First-principles data

Compound	Symmetry	System	Functional	Remark	Result
sapphire (aluminum oxide)	-	Ag interstitial, total magnetic moment 1 μB for q = +2 and 0 μB for q = +1	HSE06 hybrid DFT	the same atoms are lower as another defect; such values missed their lab check	relaxation energy in charge state +2, from the equilibrium geometry of charge state +1 1.24 eV; Huang–Rhys factor in charge state +2, starting from the geometry of charge state +1 17; ħΩ (charge +2, +2/+1 configuration coordinate) 63 meV; relaxation energy in charge state +1, from the equilibrium geometry of charge state +2 1.36 eV; Huang–Rhys factor in charge state +1, starting from the geometry of charge state +2 18; ħΩ (charge +1, +2/+1 configuration coordinate) 65 meV
HZO	Pc, No. 7	S atom occupying an O lattice site, at an O site coordinated by 2 Hf and 2 Zr (mean distance 2.19 Å), magnetic moment 1 μB in charge state +5 and 0 μB in charge state +4, metastable configuration in charge state +4	r2SCAN meta-GGA	it has rearranged away from the named sites; one charge is never the lowest (negative U); an unsure charge correction; a lower structure may be missing; such values missed their lab check	relaxation energy in charge state +4, from the equilibrium geometry of charge state +5 2.15 eV
rutile germania	-	Mo atom occupying a Ge lattice site, total magnetic moment 1 μB for q = +1 and 2 μB for q = 0	HSE06 hybrid DFT	such values missed their lab check	relaxation energy in charge state +1, from the equilibrium geometry of charge state 0 0.85 eV; Huang–Rhys factor in charge state +1, starting from the geometry of charge state 0 10; ħΩ (charge +1, +1/0 configuration coordinate) 79 meV; relaxation energy in charge state 0, from the equilibrium geometry of charge state +1 0.85 eV; Huang–Rhys factor in charge state 0, starting from the geometry of charge state +1 10; ħΩ (charge 0, +1/0 configuration coordinate) 78 meV
cubic zinc sulphide	-	P atom occupying a S lattice site, total magnetic moment 0 μB for q = +3 and 1 μB for q = +2	r2SCAN meta-GGA	it has rearranged away from the named sites; one charge is never the lowest (negative U); one charge would lose its carrier to a band; from an extrapolated curve; such values missed their lab check	relaxation energy in charge state +3, from the equilibrium geometry of charge state +2 1.28 eV
monoclinic hafnia	-	vacancy-vacancy pair (V_Hf–V_O), 3-coordinate O site, mean O–Hf bond length 2.08 Å, spin-only moments 0 μB (charge -2) and 1 μB (charge -3), charge -3 in a higher-lying local minimum	r2SCAN meta-GGA	from an extrapolated curve; such values missed their lab check	relaxation energy in charge state -3, from the equilibrium geometry of charge state -2 1.18 eV; Huang–Rhys factor in charge state -3, starting from the geometry of charge state -2 39
m-zirconium dioxide	-	Ni atom occupying a Zr lattice site, total spin moment of 2 μB in the +2 charge state and 1 μB in the +1 charge state, with a metastable structure in the +2 charge state	DD-r²SCAN	the same atoms are lower as another defect; from an extrapolated curve; such values missed their lab check	relaxation energy in charge state +2, from the equilibrium geometry of charge state +1 1.03 eV; Huang–Rhys factor in charge state +2, starting from the geometry of charge state +1 26
aluminum nitride	-	Sb atom occupying a N lattice site, total magnetic moment 2 μB for q = +2 and 1 μB for q = +1	DD-r²SCAN	the spin is unsure; such values missed their lab check	relaxation energy in charge state +2, from the equilibrium geometry of charge state +1 0.66 eV; Huang–Rhys factor in charge state +2, starting from the geometry of charge state +1 12; ħΩ (charge +2, +2/+1 configuration coordinate) 47 meV; relaxation energy in charge state +1, from the equilibrium geometry of charge state +2 0.71 eV; Huang–Rhys factor in charge state +1, starting from the geometry of charge state +2 12; ħΩ (charge +1, +2/+1 configuration coordinate) 49 meV
4H-silicon carbide	-	As-H pair (As_Si–H_i), quasi-cubic (k) Si site, total magnetic moment 1 μB for q = +1 and 0 μB for q = 0, metastable configuration for q = +1	DD-r²SCAN	one charge is never the lowest (negative U); such values missed their lab check	relaxation energy in charge state +1, from the equilibrium geometry of charge state 0 0.56 eV; Huang–Rhys factor in charge state +1, starting from the geometry of charge state 0 8.3; ħΩ (charge +1, +1/0 configuration coordinate) 62 meV; relaxation energy in charge state 0, from the equilibrium geometry of charge state +1 0.66 eV; Huang–Rhys factor in charge state 0, starting from the geometry of charge state +1 8.9; ħΩ (charge 0, +1/0 configuration coordinate) 70 meV
cubic diamond (carbon)	-	Be-vacancy pair (Be_C–V_C), total magnetic moment 0 μB for q = 0 and 1 μB for q = -1	HISS	such values missed their lab check	relaxation energy in charge state 0, from the equilibrium geometry of charge state -1 0.37 eV; Huang–Rhys factor in charge state 0, starting from the geometry of charge state -1 6.4; ħΩ (charge 0, 0/-1 configuration coordinate) 58 meV; relaxation energy in charge state -1, from the equilibrium geometry of charge state 0 0.36 eV; Huang–Rhys factor in charge state -1, starting from the geometry of charge state 0 5.1; ħΩ (charge -1, 0/-1 configuration coordinate) 71 meV
silicon	-	C-Na pair (C_Si–Na_i), total magnetic moment 0 μB for q = +1 and 1 μB for q = 0	DD-r²SCAN	a lower electronic state was found; one charge is never the lowest (negative U); the pair isn't bound at some charges; from an extrapolated curve; such values missed their lab check	relaxation energy in charge state 0, from the equilibrium geometry of charge state +1 0.50 eV
alpha-quartz silica	-	Zr-vacancy pair (Zr_Si–V_Si), total magnetic moment 0 μB for q = 0 and 1 μB for q = -1	HSE06 hybrid DFT	a lower electronic state was found; such values missed their lab check	relaxation energy in charge state 0, from the equilibrium geometry of charge state -1 2.54 eV; relaxation energy in charge state -1, from the equilibrium geometry of charge state 0 4.97 eV
hexagonal La2O3	P-3m1	interstitial O, net spin 0 μB at charge 0 and 1 μB at charge -1, in a metastable form at charge -1	r2SCAN meta-GGA	one charge is never the lowest (negative U); depends on the cell's size; from an extrapolated curve; such values missed their lab check	relaxation energy in charge state -1, from the equilibrium geometry of charge state 0 0.78 eV; Huang–Rhys factor in charge state -1, starting from the geometry of charge state 0 24
tetragonal rutile tin dioxide	-	Y atom occupying a Sn lattice site, total magnetic moment 1 μB for q = 0 and 0 μB for q = -1	HISS	from an extrapolated curve; such values missed their lab check	relaxation energy in charge state 0, from the equilibrium geometry of charge state -1 1.36 eV; Huang–Rhys factor in charge state 0, starting from the geometry of charge state -1 44
anatase titanium dioxide	I4_1/amd, No. 141	Cr atom occupying a Ti lattice site, total magnetic moment 1 μB for q = +3 and 2 μB for q = +2	HSE06 hybrid DFT	the same atoms are lower as another defect; the spin is unsure; such values missed their lab check	relaxation energy in charge state +3, from the equilibrium geometry of charge state +2 1.02 eV; Huang–Rhys factor in charge state +3, starting from the geometry of charge state +2 27; ħΩ (charge +3, +3/+2 configuration coordinate) 32 meV; relaxation energy in charge state +2, from the equilibrium geometry of charge state +3 1.23 eV; Huang–Rhys factor in charge state +2, starting from the geometry of charge state +3 35; ħΩ (charge +2, +3/+2 configuration coordinate) 30 meV
beta-silicon nitride	-	O-O pair (O_N–O_i), 3-coordinate N site, mean N–Si bond length 1.74 Å, spin-only moments 1 μB (charge -2) and 0 μB (charge -3)	DD-r²SCAN	one charge is never the lowest (negative U); such values missed their lab check	relaxation energy in charge state -2, from the equilibrium geometry of charge state -3 1.99 eV; relaxation energy in charge state -3, from the equilibrium geometry of charge state -2 1.90 eV
IGZO	P2/m, No. 10	Mg-vacancy pair (Mg_Zn–V_In), cation-ordered model, 6-fold O-coordinated In site, mean neighbour distance 2.19 Å, spin moment 1 μB at charge -2 and 0 μB at charge -3	HISS	the same atoms are lower as another defect; the pair isn't bound at some charges; such values missed their lab check	relaxation energy in charge state -2, from the equilibrium geometry of charge state -3 1.33 eV; Huang–Rhys factor in charge state -2, starting from the geometry of charge state -3 40; ħΩ (charge -2, -2/-3 configuration coordinate) 30 meV; relaxation energy in charge state -3, from the equilibrium geometry of charge state -2 1.41 eV; Huang–Rhys factor in charge state -3, starting from the geometry of charge state -2 37; ħΩ (charge -3, -2/-3 configuration coordinate) 34 meV
gallium arsenide	-	Si-vacancy pair (Si_As–V_Ga), total magnetic moment 1 μB for q = -1 and 0 μB for q = -2	r2SCAN meta-GGA	one charge is never the lowest (negative U); depends on the cell's size; such values missed their lab check	relaxation energy in charge state -1, from the equilibrium geometry of charge state -2 0.06 eV; Huang–Rhys factor in charge state -1, starting from the geometry of charge state -2 4.2; ħΩ (charge -1, -1/-2 configuration coordinate) 11 meV; relaxation energy in charge state -2, from the equilibrium geometry of charge state -1 0.08 eV; Huang–Rhys factor in charge state -2, starting from the geometry of charge state -1 5.0; ħΩ (charge -2, -1/-2 configuration coordinate) 13 meV
bixbyite indium(III) oxide	-	Te atom occupying an O lattice site, total magnetic moment 0 μB for q = +2 and 1 μB for q = +1	DD-r²SCAN	one charge is never the lowest (negative U); such values missed their lab check	relaxation energy in charge state +2, from the equilibrium geometry of charge state +1 1.33 eV; Huang–Rhys factor in charge state +2, starting from the geometry of charge state +1 40; ħΩ (charge +2, +2/+1 configuration coordinate) 30 meV; ħΩ (charge +1, +2/+1 configuration coordinate) 23 meV
cadmium telluride	-	Ge atom occupying a Cd lattice site, total magnetic moment 1 μB for q = +1 and 0 μB for q = 0	r2SCAN meta-GGA	such values missed their lab check	relaxation energy in charge state +1, from the equilibrium geometry of charge state 0 0.24 eV; Huang–Rhys factor in charge state +1, starting from the geometry of charge state 0 19; ħΩ (charge +1, +1/0 configuration coordinate) 12 meV; relaxation energy in charge state 0, from the equilibrium geometry of charge state +1 0.26 eV; Huang–Rhys factor in charge state 0, starting from the geometry of charge state +1 21; ħΩ (charge 0, +1/0 configuration coordinate) 12 meV
bromellite (beryllium oxide)	-	B atom occupying a Be lattice site, total magnetic moment 0 μB for q = -1 and 1 μB for q = -2	r2SCAN meta-GGA	it has rearranged away from the named sites; one charge is never the lowest (negative U); such values missed their lab check	relaxation energy in charge state -1, from the equilibrium geometry of charge state -2 2.55 eV; Huang–Rhys factor in charge state -1, starting from the geometry of charge state -2 40; ħΩ (charge -1, -1/-2 configuration coordinate) 59 meV; ħΩ (charge -2, -1/-2 configuration coordinate) 53 meV; PL band width W(0 K) for hole capture by the -2 state 0.74 eV
gallium nitride	-	Al-vacancy pair (Al_Ga–V_Ga), total magnetic moment 1 μB for q = -2 and 0 μB for q = -3	HSE06 hybrid DFT	such values missed their lab check	relaxation energy in charge state -2, from the equilibrium geometry of charge state -3 0.56 eV; Huang–Rhys factor in charge state -2, starting from the geometry of charge state -3 13; ħΩ (charge -2, -2/-3 configuration coordinate) 37 meV; relaxation energy in charge state -3, from the equilibrium geometry of charge state -2 0.65 eV; Huang–Rhys factor in charge state -3, starting from the geometry of charge state -2 14; ħΩ (charge -3, -2/-3 configuration coordinate) 41 meV
β-Ga2O3	C2/m	N on O's site next to a vacancy of Ga, on the Ga site with 4 O neighbours at a mean 1.84 Å and the O site with 3 Ga neighbours at a mean 1.87 Å, net spin 1 μB at charge -1 and 0 μB at charge -2, in a metastable form at charge -2	HISS	one charge is never the lowest (negative U); such values missed their lab check	relaxation energy in charge state -1, from the equilibrium geometry of charge state -2 1.98 eV; Huang–Rhys factor in charge state -1, starting from the geometry of charge state -2 71; ħΩ (charge -1, -1/-2 configuration coordinate) 25 meV; relaxation energy in charge state -2, from the equilibrium geometry of charge state -1 1.70 eV; Huang–Rhys factor in charge state -2, starting from the geometry of charge state -1 51; ħΩ (charge -2, -1/-2 configuration coordinate) 30 meV
wurtzite ZnO	P63mc	Cu on Zn's site next to a vacancy of O, net spin 1 μB at charge +2 and 0 μB at charge +1	HSE06 hybrid DFT	such values missed their lab check	relaxation energy in charge state +2, from the equilibrium geometry of charge state +1 0.88 eV; Huang–Rhys factor in charge state +2, starting from the geometry of charge state +1 26; ħΩ (charge +2, +2/+1 configuration coordinate) 29 meV; relaxation energy in charge state +1, from the equilibrium geometry of charge state +2 0.80 eV; Huang–Rhys factor in charge state +1, starting from the geometry of charge state +2 25; ħΩ (charge +1, +2/+1 configuration coordinate) 27 meV
2H-tungsten diselenide	-	Ti atom occupying a W lattice site, total magnetic moment 0 μB for q = 0 and 1 μB for q = -1	DD-r²SCAN	the spin is unsure; such values missed their lab check	relaxation energy in charge state 0, from the equilibrium geometry of charge state -1 0.01 eV; Huang–Rhys factor in charge state 0, starting from the geometry of charge state -1 0.47; ħΩ (charge 0, 0/-1 configuration coordinate) 17 meV; relaxation energy in charge state -1, from the equilibrium geometry of charge state 0 0.01 eV; Huang–Rhys factor in charge state -1, starting from the geometry of charge state 0 0.49; ħΩ (charge -1, 0/-1 configuration coordinate) 16 meV